First-principles data

r2SCAN+rVV10 predicts that Cd2Al4Cr3Te12 (C2/m) has a formation energy from the elements of -0.50 eV per atom.
r2SCAN+U+rVV10 gives Cu₇Al₂O₁₀ (#2) a volume per atom of 10.1 Å³ per atom.
DFT (r2SCAN) gives MgPdHg2 (I4/mmm) a volume per atom of 18.4 Å³ per atom.
r2SCAN+rVV10 predicts that Na₂LiBa₄AgTe₄F₄(103) surface (#115) has a surface energy of 0.55 J m-2.
DFT (r2SCAN) predicts that the (010) surface of LuY4Co4Al3 (Pmc21) has a surface energy of 1.15 J m-2.
hybrid DFT (HSE06) predicts that Sn(PO₄)F (#15) has a theoretical Eg^dir of 5.05 eV and a theoretical band gap with SOC of 5.05 eV.
DFT (r2SCAN) predicts that Cs₃Sc₈Th₃Se₁₆ (#166) has a magnetic moment of 0.00 μB/atom.
hybrid DFT (HSE06) predicts that double perovskite Sr₂CaIrO₆ has a theoretical Eg^dir of 1.96 eV.
hybrid DFT (HSE06) predicts that TiO(SO₄)·H₂O (#2) has a theoretical Eg^dir of 4.73 eV.
r2SCAN+U gives V₇O₈ (#8) a shear modulus of 82 GPa and a Young's modulus of 211 GPa.
DFT (r2SCAN) predicts that a dilute Mg solute in MgNb35N18 (Cm) has a dopant solution energy of 0.67 eV, a dopant ΔH_sol at saturation of 0.86 eV, a ΔV per solute atom of -0.4 Å³ and a binding energy E_bind between a dopant atom and a vacancy of 0.25 eV.
r2SCAN+rVV10 predicts that RhCuGa₂(100) surface (#93) has a surface energy of 1.75 J m-2.
DFT (r2SCAN) predicts that GaPaSe4 (P4/nbm) has a density of 6.41 g/cc, a decomposition energy ΔEd (compound minus competing phases) of 56 meV atom⁻¹ and a cohesive energy (E_coh) of 4.33 eV per atom.
r2SCAN+rVV10 gives PbP₂N₄ (#33) a formation energy from the elements of -0.52 eV per atom.
DFT (r2SCAN) gives MoGeSi (I4mm) a formation energy from the elements of -0.26 eV per atom.
r2SCAN+U predicts that NiGeTeO₆ (#163) has a formation energy from the elements of -1.43 eV per atom.
DFT (r2SCAN) predicts that interstitial He in ScHfN2 (R-3m) has an Eb of one added He atom of -3.68 eV, a lattice volume expansion due to a single helium interstitial of 5.2 Å³ and a change in the cell's net magnetic moment due to a single helium interstitial of 0.00 μ_B.
r2SCAN+rVV10 predicts that TlInP₂ (#115) has a shear modulus of 30 GPa and a Young's modulus of 79 GPa.
r2SCAN+U gives Y2V2O7 (Fd-3m) a highest magnetic moment on any atom of 0.85 μ_B, a magnetization of 0.19 T and an energetic preference for ferromagnetism over the lowest-lying alternative ordering of 6 meV per magnetic atom.
hybrid DFT (HSE06) gives LiAgAl2S4 (I-4) a theoretical energy gap of 3.91 eV.
DFT (r2SCAN) predicts that the (001) surface of CaCu2ZrO4 (P2/c) has an E_vac − E_VBM of 4.57 eV.
DFT (r2SCAN) gives TiNiRh₂ (#63) a volume per atom of 13.3 Å³ per atom.
DFT (r2SCAN) predicts that a neutral Fe monovacancy in FeNi₃Pt₂ (#65) has a vacancy-induced change in total magnetic moment of -3.67 μ_B.
DFT (r2SCAN) gives Ac₂MgO₄ (#139) a volume per atom of 14.7 Å³ per atom.
DFT (r2SCAN) predicts that FeCo₆Ni (#187) has a volume per atom of 10.8 Å³ per atom.
DFT (r2SCAN) gives BaPtAl (#129) a volume per atom of 29.1 Å³ per atom.
r2SCAN+rVV10 gives CsSnSe₂S(001) surface (#2) an E_vac − E_VBM of 4.64 eV.
DFT (r2SCAN) predicts that Pm₈Al₃N₆ (#11) has a density of 6.94 g/cc, a decomposition energy ΔEd (compound minus competing phases) of 41 meV atom⁻¹ and a D(EF) of 0.26 per eV per atom.
HSEsol predicts that ordered In₁₆SbTe₇.₅S₁₅.₅ (#25) has a theoretical band gap with SOC of 1.92 eV, a density of 4.50 g/cc and a decomposition energy ΔEd (compound minus competing phases) of 48 meV atom⁻¹.
r2SCAN+rVV10 predicts that ordered Cd₁.₅Zn₀.₅BeS₃(107) surface (#122) (remark: may be polar) has a surface energy of 0.82 J m-2.
r2SCAN with independent particles and HSE06's gap, where absorption reaches 1 per μm gives Ca₇Ta₁₆TeO₄₈ (#121) (gap: HSE06, wavelength: 589, thickness: 500) (remark: 1.87 eV above the gap) a photon energy at which the absorption coefficient reaches 1 μm⁻¹ of 3.77 eV.
hybrid DFT (HSE06) gives LiLa₂AsO₆ (#148) a theoretical energy gap of 5.98 eV.